crystal  symmetry  system  method  electron band mass [m_0]
trigonal beryllium zinc sulfide (BeZnS2)  P3m1  +2% uniaxial deformation along [0001]  DFT (LDA)  0.48
spinel CdAl2S4  -  -  DFT (LDA)  0.35